Computed values

## a-InGaZnO (In:Ga:Zn = 10:1:1), In atom (bonded to 4 O and 1 H; to 5 O without the defect; 1.93 Å from the defect) at an O vacancy holding one H (charge +1; as H on metal; the missing O was bonded to 3 In; nearest metals In at 1.9 Å, In at 2.2 Å, In at 2.8 Å, In at 3.3 Å and In at 3.6 Å)
LAK on r²SCAN geometries results
remark: such values missed their lab check, which had only other elements; a learned potential made the glass
quadrupole coupling C_Q of ¹¹⁵In: 276 MHz

## a-InGaZnO₄ (cooling rate 270 K/ps), In atom (bonded to 5 O; 3.43 Å from the defect) at an O vacancy holding two H (charge +2; as one H on metal and a hydroxyl; the missing O was bonded to 2 In and 2 Zn; nearest metals Zn at 1.7 Å, Zn at 1.9 Å, In at 2.9 Å, In at 3.4 Å and Ga at 3.5 Å)
LAK on r²SCAN geometries results
remark: such values missed their lab check, which had only other elements; a learned potential made the glass; includes a lasting rearrangement of the glass; the sign means little, as η is near 1
quadrupole coupling C_Q of ¹¹⁵In: -224 MHz

## amorphous indium zinc oxide with an atomic In:Zn ratio of 1:5, In atom (bonded to 5 O at 2.06 to 2.54 Å), sample 2, generated by quenching, no defect introduced
r2SCAN results
remark: such values missed their lab check, which had only other elements; a learned potential made the glass
quadrupole coupling C_Q of ¹¹⁵In: 116 MHz
field-gradient asymmetry η: 0.78

## amorphous In-Ga-Zn oxide (In:Ga:Zn = 1:3:6), In atom (bonded to 5 O; 3.65 Å from the defect) at an O vacancy (charge 0; the missing O was bonded to 2 In, 1 Ga and 1 Zn; nearest metals Zn at 1.8 Å, In at 1.8 Å, Ga at 2.3 Å, In at 2.6 Å and Zn at 3.3 Å)
r2SCAN results
remark: such values missed their lab check, which had only other elements; a learned potential made the glass; it may ionize in a larger cell
quadrupole coupling C_Q of ¹¹⁵In: 221 MHz
field-gradient asymmetry η: 0.51

## a-InGaZnO (In:Ga:Zn = 2:2:1), In atom (bonded to 5 O; to 6 O without the defect; 3.70 Å from the defect) at interstitial H (charge +1; as a hydroxyl; nearest metals Ga at 2.4 Å, In at 2.5 Å, Ga at 2.7 Å, Ga at 2.8 Å and In at 3.2 Å)
LAK on r²SCAN geometries results
remark: such values missed their lab check, which had only other elements; a learned potential made the glass
quadrupole coupling C_Q of ¹¹⁵In: -214 MHz

## a-InGaZnO (In:Ga:Zn = 3:1:2), In atom (bonded to 6 O at 2.06 to 2.58 Å), sample 7, generated by quenching, no defect introduced
r²SCAN with semicore states results
remark: such values missed their lab check, which had only other elements; a learned potential made the glass; the sign means little, as η is near 1
quadrupole coupling C_Q of ¹¹⁵In: 316 MHz

## a-InGaZnO (In:Ga:Zn = 5:1:6), In atom (bonded to 6 O; to 5 O without the defect; 3.67 Å from the defect) at interstitial H (charge -1; as H on metal; nearest metals In at 1.9 Å, In at 2.0 Å, In at 2.2 Å, Zn at 2.9 Å and In at 3.5 Å)
HSE06 on r²SCAN geometries results
remark: such values missed their lab check, which had only other elements; a learned potential made the glass; usually not the lowest form at this charge; includes a lasting rearrangement of the glass
quadrupole coupling C_Q of ¹¹⁵In: -138 MHz

## a-InGaZnO (In:Ga:Zn = 2:1:1), In atom (bonded to 5 O and 1 H; to 6 O without the defect; 2.09 Å from the defect) at interstitial H (charge -1; as H on metal; nearest metals Zn at 1.6 Å, In at 2.1 Å, Ga at 2.7 Å, Zn at 2.8 Å and In at 3.2 Å)
LAK on r²SCAN geometries results
remark: such values missed their lab check, which had only other elements; a learned potential made the glass; usually not the lowest form at this charge; the sign means little, as η is near 1
quadrupole coupling C_Q of ¹¹⁵In: -207 MHz

## a-InGaZnO (In:Ga:Zn = 3:1:1), In atom (bonded to 5 O; 3.60 Å from the defect) at interstitial H (charge -1; as H on metal; nearest metals Zn at 1.6 Å, Zn at 1.7 Å, In at 2.6 Å, In at 2.7 Å and In at 3.5 Å)
HSE06 on r²SCAN geometries results
remark: such values missed their lab check, which had only other elements; a learned potential made the glass; usually not the lowest form at this charge; includes a lasting rearrangement of the glass
quadrupole coupling C_Q of ¹¹⁵In: -295 MHz

## amorphous indium gallium oxide with an atomic In:Ga ratio of 1:2, In atom (bonded to 5 O at 2.08 to 2.25 Å), sample 2, generated by quenching, no defect introduced
r²SCAN with semicore states results
remark: such values missed their lab check, which had only other elements; a learned potential made the glass
quadrupole coupling C_Q of ¹¹⁵In: -276 MHz

## amorphous In₂O₃ (a-In₂O₃), In atom (bonded to 6 O; to 5 O without the defect; 3.31 Å from the defect) at an O vacancy holding one H (charge +1; as H on metal; the missing O was bonded to 3 In; nearest metals In at 1.6 Å, In at 2.2 Å, In at 2.4 Å, In at 3.1 Å and In at 3.8 Å)
HSE06 on r²SCAN geometries results
remark: such values missed their lab check, which had only other elements; a learned potential made the glass; includes a lasting rearrangement of the glass
quadrupole coupling C_Q of ¹¹⁵In: 158 MHz

## amorphous In-Ga-Zn oxide (In:Ga:Zn = 4:1:1), In atom (bonded to 5 O and 1 H; to 6 O without the defect; 2.25 Å from the defect) at an O vacancy holding one H (charge +1; as H on metal; the missing O was bonded to 3 In and 1 Ga; nearest metals In at 2.2 Å, In at 2.2 Å, In at 2.3 Å, Ga at 2.4 Å and In at 3.1 Å)
r2SCAN results
remark: such values missed their lab check, which had only other elements; a learned potential made the glass; the sign means little, as η is near 1
quadrupole coupling C_Q of ¹¹⁵In: 128 MHz
field-gradient asymmetry η: 0.98

## amorphous In-Ga-Zn oxide (In:Ga:Zn = 2:1:2), In atom (with a share of the trapped electrons; neighbours O at 2.19, 2.29, 2.36 and 2.45 Å; nearest metal Zn at 2.55 Å; 2.69 Å from the defect) at interstitial H (charge -1; as a hydroxyl; nearest metals Zn at 2.5 Å, In at 2.7 Å, Ga at 2.7 Å, Ga at 2.9 Å and Ga at 3.0 Å)
HSE06 on r²SCAN geometries results
remark: such values missed their lab check, which had only other elements; a learned potential made the glass; it may ionize in a larger cell; metals trap two of the electrons, and in HSE06 such forms are almost never as stable as charge +1; includes a lasting rearrangement of the glass
quadrupole coupling C_Q of ¹¹⁵In: -309 MHz
field-gradient asymmetry η: 0.36

## a-InGaZnO (In:Ga:Zn = 4:2:3), In atom (bonded to 5 O at 2.05 to 2.24 Å), sample 3, generated by quenching, no defect introduced
HSE06 on r²SCAN geometries results
remark: such values missed their lab check, which had only other elements; a learned potential made the glass
quadrupole coupling C_Q of ¹¹⁵In: 246 MHz

## amorphous indium zinc oxide with an atomic In:Zn ratio of 1:3, In atom (bonded to 6 O; 3.86 Å from the defect) at interstitial H (charge -1; as a hydroxyl; nearest metals Zn at 2.3 Å, Zn at 2.3 Å, Zn at 2.4 Å, Zn at 2.5 Å and Zn at 2.7 Å)
LAK on r²SCAN geometries results
remark: such values missed their lab check, which had only other elements; a learned potential made the glass; it may ionize in a larger cell; metals trap two of the electrons, and in HSE06 such forms are almost never as stable as charge +1; includes a lasting rearrangement of the glass
quadrupole coupling C_Q of ¹¹⁵In: 60 MHz

## amorphous In-Zn oxide (In:Zn = 1:1), In atom (bonded to 5 O; to 6 O without the defect; 2.61 Å from the defect) at an O vacancy (charge +2; the missing O was bonded to 3 In; nearest metals In at 1.9 Å, In at 2.1 Å, In at 2.6 Å, Zn at 2.9 Å and Zn at 3.3 Å)
r2SCAN results
remark: such values missed their lab check, which had only other elements; a learned potential made the glass
quadrupole coupling C_Q of ¹¹⁵In: -167 MHz
field-gradient asymmetry η: 0.22